{"compound": "Zn at the Σ17 (530)[001] symmetric tilt boundary in bcc Mo", "system": "solute at the Mo site with the most free volume, 1 atom per 0.87 nm²", "method": "DFT-r2SCAN", "remark": "this method missed its lab check", "segregation energy from a substitutional site in bulk Mo (negative if bound) [eV]": -0.17}